Simulation summary

With PBEsol+DMFT, we obtain for substitutional Pd on the Cu site (Pd_Cu) in Co-Cu compound Co3Cu in P-6m2 (25% Pd-doped) a largest lasting moment of a d shell in the paramagnet of 1.229 μB and a largest instantaneous moment of a d shell of 1.728 μB.